crystal; symmetry; functional; result
CoRu2Ga3; P4/mmm, tetragonal; r2SCAN meta-GGA; "mean Bader atomic volume of cobalt 12.2 Å3; mean Bader atomic volume of ruthenium 16.1 Å3; mean Bader atomic volume of gallium 11.1 Å3"
Ca2Ag5Ga2; P4/mmm, tetragonal; r2SCAN meta-GGA; "mean Bader atomic volume of calcium 14.0 Å3; mean Bader atomic volume of silver 23.1 Å3; mean Bader atomic volume of gallium 20.4 Å3"
Rb3RuH7; Fmm2, orthorhombic; r2SCAN meta-GGA; "mean Bader atomic volume of rubidium 27.7 Å3; mean Bader atomic volume of ruthenium 17.5 Å3; mean Bader atomic volume of hydrogen 9.9 Å3"
Li3Sr3Ni4N4; Immm, orthorhombic; r2SCAN meta-GGA; "mean Bader atomic volume of lithium 3.8 Å3; mean Bader atomic volume of strontium 20.0 Å3; mean Bader atomic volume of nickel 23.7 Å3; mean Bader atomic volume of nitrogen 16.9 Å3"
Ba8SrAu6; R-3, rhombohedral; r2SCAN+rVV10; "mean Bader atomic volume of barium 43.0 Å3; mean Bader atomic volume of strontium 21.5 Å3; mean Bader atomic volume of gold 45.4 Å3"
Ti3VC3; Cmcm, orthorhombic; r2SCAN meta-GGA; "mean Bader atomic volume of titanium 8.9 Å3; mean Bader atomic volume of vanadium 13.2 Å3; mean Bader atomic volume of carbon 12.7 Å3"
Ba2PAt; R-3m, rhombohedral; r2SCAN+rVV10; "mean Bader atomic volume of barium 30.4 Å3; mean Bader atomic volume of phosphorus 44.8 Å3; mean Bader atomic volume of astatine 58.7 Å3"
Sr2Ag3Al; Cm; r2SCAN meta-GGA; "mean Bader atomic volume of strontium 20.5 Å3; mean Bader atomic volume of silver 29.9 Å3; mean Bader atomic volume of aluminum 21.4 Å3"
NaReBr6; C2/m, monoclinic; r2SCAN+rVV10; "mean Bader atomic volume of sodium 9.5 Å3; mean Bader atomic volume of rhenium 14.2 Å3; mean Bader atomic volume of bromine 34.9 Å3"
CaMgCu2Ga2; P-3m1; r2SCAN meta-GGA; "mean Bader atomic volume of calcium 14.9 Å3; mean Bader atomic volume of magnesium 5.7 Å3; mean Bader atomic volume of copper 20.6 Å3; mean Bader atomic volume of gallium 23.6 Å3"
FeScF5; P21/c, monoclinic; r2SCAN+U; "mean Bader atomic volume of iron 11.0 Å3; mean Bader atomic volume of scandium 8.1 Å3; mean Bader atomic volume of fluorine 16.1 Å3"
NbNi14Cu; P4/mmm; r2SCAN meta-GGA; "mean Bader atomic volume of niobium 11.9 Å3; mean Bader atomic volume of nickel 10.9 Å3; mean Bader atomic volume of copper 10.6 Å3"
copper cadmium germanium selenide (Cu2CdGeSe4); Pmn21, orthorhombic; r2SCAN meta-GGA; "mean Bader atomic volume of copper 15.4 Å3; mean Bader atomic volume of cadmium 21.5 Å3; mean Bader atomic volume of germanium 16.5 Å3; mean Bader atomic volume of selenium 29.0 Å3"
La2TiZnAs2O2; P-4m2, tetragonal; r2SCAN meta-GGA; "mean Bader atomic volume of lanthanum 20.1 Å3; mean Bader atomic volume of titanium 12.3 Å3; mean Bader atomic volume of zinc 15.7 Å3; mean Bader atomic volume of arsenic 29.8 Å3; mean Bader atomic volume of oxygen 13.5 Å3"
BaZrSe2S; P4/mmm, tetragonal; r2SCAN+rVV10; "mean Bader atomic volume of barium 29.0 Å3; mean Bader atomic volume of zirconium 12.5 Å3; mean Bader atomic volume of selenium 33.3 Å3; mean Bader atomic volume of sulfur 29.6 Å3"
eta-Mo4Co2C; -; r2SCAN meta-GGA; "mean Bader atomic volume of molybdenum 13.9 Å3; mean Bader atomic volume of cobalt 11.8 Å3; mean Bader atomic volume of carbon 9.5 Å3"
MgMnCu4Al2; I41/amd, tetragonal; r2SCAN meta-GGA; "mean Bader atomic volume of magnesium 5.2 Å3; mean Bader atomic volume of manganese 11.7 Å3; mean Bader atomic volume of copper 17.6 Å3; mean Bader atomic volume of aluminum 9.8 Å3"
La3RuSn; Pm; r2SCAN meta-GGA; "mean Bader atomic volume of lanthanum 26.6 Å3; mean Bader atomic volume of ruthenium 29.0 Å3; mean Bader atomic volume of tin 44.3 Å3"
chopinite magnesium phosphate; P21/c, monoclinic; r2SCAN meta-GGA; "mean Bader atomic volume of magnesium 4.8 Å3; mean Bader atomic volume of phosphorus 2.7 Å3; mean Bader atomic volume of oxygen 15.3 Å3"
Mg2Ti3VS8; Cm, monoclinic; r2SCAN meta-GGA; "mean Bader atomic volume of magnesium 6.3 Å3; mean Bader atomic volume of titanium 9.6 Å3; mean Bader atomic volume of vanadium 10.7 Å3; mean Bader atomic volume of sulfur 27.8 Å3"
MgPdAgAl; F-43m, cubic; r2SCAN meta-GGA; "mean Bader atomic volume of magnesium 5.4 Å3; mean Bader atomic volume of palladium 24.7 Å3; mean Bader atomic volume of silver 22.4 Å3; mean Bader atomic volume of aluminum 10.5 Å3"
HfBi4; P4/mcc, tetragonal; r2SCAN+rVV10; "mean Bader atomic volume of hafnium 16.5 Å3; mean Bader atomic volume of bismuth 33.7 Å3"
Cu2ZnSnS4; P-42c; r2SCAN meta-GGA; "mean Bader atomic volume of copper 13.9 Å3; mean Bader atomic volume of zinc 13.2 Å3; mean Bader atomic volume of tin 18.6 Å3; mean Bader atomic volume of sulfur 24.8 Å3"
CaRhAuSi2; I-4m2; r2SCAN meta-GGA; "mean Bader atomic volume of calcium 13.1 Å3; mean Bader atomic volume of rhodium 20.2 Å3; mean Bader atomic volume of gold 22.8 Å3; mean Bader atomic volume of silicon 15.9 Å3"
Ni6Pt2Ge; C2/m, monoclinic; r2SCAN meta-GGA; "mean Bader atomic volume of nickel 10.6 Å3; mean Bader atomic volume of platinum 16.1 Å3; mean Bader atomic volume of germanium 12.5 Å3"
Ti3Ni2Pd2Sb4; Pm, monoclinic; r2SCAN meta-GGA; "mean Bader atomic volume of titanium 11.4 Å3; mean Bader atomic volume of nickel 13.8 Å3; mean Bader atomic volume of palladium 19.8 Å3; mean Bader atomic volume of antimony 25.2 Å3"
Y7In3N2; Cmmm, orthorhombic; r2SCAN meta-GGA; "mean Bader atomic volume of yttrium 17.5 Å3; mean Bader atomic volume of indium 41.4 Å3; mean Bader atomic volume of nitrogen 15.7 Å3"
BaAg2GaSe4; I222, orthorhombic; r2SCAN+rVV10; "mean Bader atomic volume of silver 21.6 Å3; mean Bader atomic volume of barium 25.9 Å3; mean Bader atomic volume of gallium 13.7 Å3; mean Bader atomic volume of selenium 30.1 Å3"
Sc2Pd2Ag; P4/mbm; r2SCAN meta-GGA; "mean Bader atomic volume of scandium 11.0 Å3; mean Bader atomic volume of palladium 23.4 Å3; mean Bader atomic volume of silver 23.2 Å3"
La3In4Si; I4/mcm, tetragonal; r2SCAN meta-GGA; "mean Bader atomic volume of lanthanum 24.8 Å3; mean Bader atomic volume of indium 30.3 Å3; mean Bader atomic volume of silicon 32.7 Å3"
Ca2SnSb4; P-4m2; r2SCAN+rVV10; "mean Bader atomic volume of calcium 15.0 Å3; mean Bader atomic volume of tin 29.6 Å3; mean Bader atomic volume of antimony 37.4 Å3"
Sr2CuIrO6; I4/m; r2SCAN+U; "mean Bader atomic volume of strontium 15.7 Å3; mean Bader atomic volume of copper 8.7 Å3; mean Bader atomic volume of iridium 10.3 Å3; mean Bader atomic volume of oxygen 12.1 Å3"